Q: What does r2SCAN+rVV10 shifted to the HSE06 gap give for monoclinic C3H2F3N3S (space group P21/c)?
A: The threshold energy for direct absorption of 1 per micrometer is 4.28 eV, the calculated absorption edge offset above Eg is 0.03 eV, the threshold energy for direct absorption of 10 per micrometer is 4.28 eV, the direct absorption coefficient at 589 nm is 0.00 per μm and the photovoltaic efficiency limit of a 0.5 μm film from direct optical transitions is 0.0 %.

Task: estimate the r2SCAN+rVV10 shifted to the HSE06 gap result for C10H6Cu2N4 (space group C2/c).
Answer: threshold energy for direct absorption of 1 per micrometer 2.91 eV, calculated absorption edge offset above Eg 0.16 eV, threshold energy for direct absorption of 10 per micrometer 3.17 eV, direct absorption coefficient at 589 nm 0.00 per μm and photovoltaic efficiency limit of a 0.5 μm film from direct optical transitions 5.5 %

Task: estimate the r2SCAN+rVV10 shifted to the HSE06 gap result for monoclinic LiBaTaS4 (space group P21/m).
Answer: threshold energy for direct absorption of 1 per micrometer 3.48 eV, calculated absorption edge offset above Eg 0.42 eV, threshold energy for direct absorption of 10 per micrometer 3.61 eV, direct absorption coefficient at 589 nm 0.00 per μm and photovoltaic efficiency limit of a 0.5 μm film from direct optical transitions 1.6 %

Q: What does r2SCAN+rVV10 shifted to the HSE06 gap give for rhombohedral Na4La3CeSe8 (space group R-3m)?
A: The threshold energy for direct absorption of 1 per micrometer is 4.56 eV, the calculated absorption edge offset above Eg is 1.74 eV, the threshold energy for direct absorption of 10 per micrometer is 4.83 eV, the direct absorption coefficient at 589 nm is 0.00 per μm and the photovoltaic efficiency limit of a 0.5 μm film from direct optical transitions is 1.9 %.

Q: What does r2SCAN+U+rVV10 shifted to the HSE06 gap give for trigonal NaMnNpBr6 (space group P-31c)?
A: The threshold energy for direct absorption of 1 per micrometer is 4.61 eV, the calculated absorption edge offset above Eg is 0.81 eV, the threshold energy for direct absorption of 10 per micrometer is 4.80 eV, the direct absorption coefficient at 589 nm is 0.00 per μm and the photovoltaic efficiency limit of a 0.5 μm film from direct optical transitions is 0.0 %.

Task: estimate the r2SCAN shifted to the HSE06 gap result for monoclinic Ra5SrO6 (space group C2/m).
Answer: threshold energy for direct absorption of 1 per micrometer 3.62 eV, calculated absorption edge offset above Eg 0.37 eV, threshold energy for direct absorption of 10 per micrometer 4.67 eV, direct absorption coefficient at 589 nm 0.00 per μm and photovoltaic efficiency limit of a 0.5 μm film from direct optical transitions 0.8 %

Task: estimate the r2SCAN shifted to the HSE06 gap result for orthorhombic RbTi3NbO9 (space group Pmn21).
Answer: threshold energy for direct absorption of 1 per micrometer 4.39 eV, calculated absorption edge offset above Eg 0.30 eV, threshold energy for direct absorption of 10 per micrometer 4.72 eV, direct absorption coefficient at 589 nm 0.00 per μm and photovoltaic efficiency limit of a 0.5 μm film from direct optical transitions 0.0 %

Q: What does r2SCAN shifted to the HSE06 gap give for trigonal BaSr2O3 (space group P-3m1)?
A: The threshold energy for direct absorption of 1 per micrometer is 4.16 eV, the calculated absorption edge offset above Eg is 0.01 eV, the threshold energy for direct absorption of 10 per micrometer is 4.70 eV, the direct absorption coefficient at 589 nm is 0.00 per μm and the photovoltaic efficiency limit of a 0.5 μm film from direct optical transitions is 0.0 %.

Q: What does r2SCAN shifted to the HSE06 gap give for Li2AcNpF8 (space group I-4)?
A: The threshold energy for direct absorption of 1 per micrometer is 4.15 eV, the calculated absorption edge offset above Eg is 0.08 eV, the threshold energy for direct absorption of 10 per micrometer is 5.88 eV, the direct absorption coefficient at 589 nm is 0.00 per μm and the photovoltaic efficiency limit of a 0.5 μm film from direct optical transitions is 0.0 %.

Task: estimate the r2SCAN+rVV10 shifted to the HSE06 gap result for C16H23NO8 (space group P1).
Answer: threshold energy for direct absorption of 1 per micrometer 3.94 eV, calculated absorption edge offset above Eg 0.01 eV, threshold energy for direct absorption of 10 per micrometer 4.86 eV, direct absorption coefficient at 589 nm 0.00 per μm and photovoltaic efficiency limit of a 0.5 μm film from direct optical transitions 0.0 %

Task: estimate the r2SCAN+U shifted to the HSE06 gap result for rhombohedral Mg3Ni3PdO8 (space group R-3m).
Answer: threshold energy for direct absorption of 1 per micrometer 3.83 eV, calculated absorption edge offset above Eg 0.56 eV, threshold energy for direct absorption of 10 per micrometer 4.17 eV, direct absorption coefficient at 589 nm 0.00 per μm and photovoltaic efficiency limit of a 0.5 μm film from direct optical transitions 0.3 %

Task: estimate the r2SCAN+rVV10 shifted to the HSE06 gap result for Rb3Nd2TbS6 (space group C2/m) (remark: 4f levels left out).
Answer: threshold energy for direct absorption of 1 per micrometer 3.64 eV, calculated absorption edge offset above Eg 0.50 eV, threshold energy for direct absorption of 10 per micrometer 3.74 eV, direct absorption coefficient at 589 nm 0.00 per μm and photovoltaic efficiency limit of a 0.5 μm film from direct optical transitions 0.7 %

Task: estimate the r2SCAN shifted to the HSE06 gap result for Na2Cd(SO4)2·4H2O (space group P21/c).
Answer: threshold energy for direct absorption of 1 per micrometer 7.08 eV, calculated absorption edge offset above Eg 0.76 eV, threshold energy for direct absorption of 10 per micrometer 8.47 eV, direct absorption coefficient at 589 nm 0.00 per μm and photovoltaic efficiency limit of a 0.5 μm film from direct optical transitions 0.0 %

Q: What does r2SCAN+rVV10 shifted to the HSE06 gap give for CaYInCl6 (space group P-31c)?
A: The threshold energy for direct absorption of 1 per micrometer is 4.66 eV, the calculated absorption edge offset above Eg is 0.24 eV, the threshold energy for direct absorption of 10 per micrometer is 4.76 eV, the direct absorption coefficient at 589 nm is 0.00 per μm and the photovoltaic efficiency limit of a 0.5 μm film from direct optical transitions is 0.0 %.

Task: estimate the r2SCAN+rVV10 shifted to the HSE06 gap result for triclinic C12H28O4P2PtS4 (space group P-1).
Answer: threshold energy for direct absorption of 1 per micrometer 3.85 eV, calculated absorption edge offset above Eg 0.11 eV, threshold energy for direct absorption of 10 per micrometer 4.85 eV, direct absorption coefficient at 589 nm 0.00 per μm and photovoltaic efficiency limit of a 0.5 μm film from direct optical transitions 0.1 %

Task: estimate the r2SCAN shifted to the HSE06 gap with spin–orbit coupling result for orthorhombic C4H10I3NOPb (space group P212121).
Answer: threshold energy for direct absorption of 1 per micrometer 3.19 eV, calculated absorption edge offset above Eg 0.14 eV, threshold energy for direct absorption of 10 per micrometer 3.20 eV, direct absorption coefficient at 589 nm 0.00 per μm and photovoltaic efficiency limit of a 0.5 μm film from direct optical transitions 2.7 %

Q: What does r2SCAN+rVV10 shifted to the HSE06 gap give for monoclinic YbYCl6 (space group C2)?
A: The threshold energy for direct absorption of 1 per micrometer is 3.56 eV, the calculated absorption edge offset above Eg is 0.02 eV, the threshold energy for direct absorption of 10 per micrometer is 3.82 eV, the direct absorption coefficient at 589 nm is 0.00 per μm and the photovoltaic efficiency limit of a 0.5 μm film from direct optical transitions is 1.0 %.

Q: What does r2SCAN+rVV10 shifted to the HSE06 gap give for triclinic PuHBr4 (space group P-1)?
A: The threshold energy for direct absorption of 1 per micrometer is 3.21 eV, the calculated absorption edge offset above Eg is 0.19 eV, the threshold energy for direct absorption of 10 per micrometer is 5.23 eV, the direct absorption coefficient at 589 nm is 0.00 per μm and the photovoltaic efficiency limit of a 0.5 μm film from direct optical transitions is 2.6 %.

Task: estimate the r2SCAN+U shifted to the HSE06 gap result for rhombohedral cobalt metastannate (CoSnO3) (space group R-3).
Answer: threshold energy for direct absorption of 1 per micrometer 3.69 eV, calculated absorption edge offset above Eg 0.93 eV, threshold energy for direct absorption of 10 per micrometer 4.41 eV, direct absorption coefficient at 589 nm 0.00 per μm and photovoltaic efficiency limit of a 0.5 μm film from direct optical transitions 1.4 %

Task: estimate the r2SCAN shifted to the HSE06 gap result for monoclinic CsBa2PuO6 (space group P21/c).
Answer: threshold energy for direct absorption of 1 per micrometer 3.49 eV, calculated absorption edge offset above Eg 0.26 eV, threshold energy for direct absorption of 10 per micrometer 3.61 eV, direct absorption coefficient at 589 nm 0.00 per μm and photovoltaic efficiency limit of a 0.5 μm film from direct optical transitions 1.3 %

Task: estimate the r2SCAN shifted to the HSE06 gap result for orthorhombic BaB5O7F3 (space group Cmc21).
Answer: threshold energy for direct absorption of 1 per micrometer 9.19 eV, calculated absorption edge offset above Eg 0.72 eV, threshold energy for direct absorption of 10 per micrometer 9.68 eV, direct absorption coefficient at 589 nm 0.00 per μm and photovoltaic efficiency limit of a 0.5 μm film from direct optical transitions 0.0 %

Q: What does r2SCAN+rVV10 shifted to the HSE06 gap give for tetragonal Cs2ReBrCl5 (space group I4mm)?
A: The threshold energy for direct absorption of 1 per micrometer is 3.20 eV, the calculated absorption edge offset above Eg is 0.18 eV, the threshold energy for direct absorption of 10 per micrometer is 3.26 eV, the direct absorption coefficient at 589 nm is 0.00 per μm and the photovoltaic efficiency limit of a 0.5 μm film from direct optical transitions is 1.4 %.

Q: What does r2SCAN+rVV10 shifted to the HSE06 gap give for triclinic C7H4Ag2O6S (space group P-1)?
A: The threshold energy for direct absorption of 1 per micrometer is 4.24 eV, the calculated absorption edge offset above Eg is 0.13 eV, the threshold energy for direct absorption of 10 per micrometer is 4.56 eV, the direct absorption coefficient at 589 nm is 0.00 per μm and the photovoltaic efficiency limit of a 0.5 μm film from direct optical transitions is 0.0 %.

Q: What does r2SCAN shifted to the HSE06 gap give for Li3BiMg2O6 (space group C2/m)?
A: The threshold energy for direct absorption of 1 per micrometer is 3.95 eV, the calculated absorption edge offset above Eg is 0.22 eV, the threshold energy for direct absorption of 10 per micrometer is 4.25 eV, the direct absorption coefficient at 589 nm is 0.00 per μm and the photovoltaic efficiency limit of a 0.5 μm film from direct optical transitions is 0.0 %.

Q: What does r2SCAN+rVV10 shifted to the HSE06 gap give for C8H8OS2 (space group P21)?
A: The threshold energy for direct absorption of 1 per micrometer is 4.84 eV, the calculated absorption edge offset above Eg is 0.33 eV, the threshold energy for direct absorption of 10 per micrometer is 4.89 eV, the direct absorption coefficient at 589 nm is 0.00 per μm and the photovoltaic efficiency limit of a 0.5 μm film from direct optical transitions is 0.0 %.

Q: What does r2SCAN+U shifted to the HSE06 gap give for sidorenkite (sodium manganese carbonophosphate)?
A: The threshold energy for direct absorption of 1 per micrometer is 6.24 eV, the calculated absorption edge offset above Eg is 1.35 eV, the threshold energy for direct absorption of 10 per micrometer is 7.46 eV, the direct absorption coefficient at 589 nm is 0.00 per μm and the photovoltaic efficiency limit of a 0.5 μm film from direct optical transitions is 0.0 %.

Q: What does r2SCAN+rVV10 shifted to the HSE06 gap give for FrIn3Br8 (space group P-3m1)?
A: The threshold energy for direct absorption of 1 per micrometer is 3.02 eV, the calculated absorption edge offset above Eg is 0.33 eV, the threshold energy for direct absorption of 10 per micrometer is 3.54 eV, the direct absorption coefficient at 589 nm is 0.00 per μm and the photovoltaic efficiency limit of a 0.5 μm film from direct optical transitions is 3.8 %.

Q: What does r2SCAN shifted to the HSE06 gap give for lautarite Ca(IO3)2 (space group P21/c)?
A: The threshold energy for direct absorption of 1 per micrometer is 5.29 eV, the calculated absorption edge offset above Eg is 0.20 eV, the threshold energy for direct absorption of 10 per micrometer is 5.54 eV, the direct absorption coefficient at 589 nm is 0.00 per μm and the photovoltaic efficiency limit of a 0.5 μm film from direct optical transitions is 0.0 %.

Q: What does r2SCAN+rVV10 shifted to the HSE06 gap give for triclinic C10H10FNO3S (space group P-1)?
A: The threshold energy for direct absorption of 1 per micrometer is 2.94 eV, the calculated absorption edge offset above Eg is 0.10 eV, the threshold energy for direct absorption of 10 per micrometer is 3.24 eV, the direct absorption coefficient at 589 nm is 0.00 per μm and the photovoltaic efficiency limit of a 0.5 μm film from direct optical transitions is 4.9 %.

Q: What does r2SCAN+rVV10 shifted to the HSE06 gap give for monoclinic Cs2Li2SnBr6 (space group C2/m)?
A: The threshold energy for direct absorption of 1 per micrometer is 3.96 eV, the calculated absorption edge offset above Eg is 0.27 eV, the threshold energy for direct absorption of 10 per micrometer is 4.10 eV, the direct absorption coefficient at 589 nm is 0.00 per μm and the photovoltaic efficiency limit of a 0.5 μm film from direct optical transitions is 0.0 %.

Task: estimate the r2SCAN shifted to the HSE06 gap result for raspite-type lead tungstate.
Answer: threshold energy for direct absorption of 1 per micrometer 4.08 eV, calculated absorption edge offset above Eg 0.15 eV, threshold energy for direct absorption of 10 per micrometer 4.67 eV, direct absorption coefficient at 589 nm 0.00 per μm and photovoltaic efficiency limit of a 0.5 μm film from direct optical transitions 0.0 %

Q: What does r2SCAN+U shifted to the HSE06 gap give for orthorhombic LiBaMnO3 (space group Cmcm)?
A: The threshold energy for direct absorption of 1 per micrometer is 3.95 eV, the calculated absorption edge offset above Eg is 0.81 eV, the threshold energy for direct absorption of 10 per micrometer is 4.12 eV, the direct absorption coefficient at 589 nm is 0.00 per μm and the photovoltaic efficiency limit of a 0.5 μm film from direct optical transitions is 0.3 %.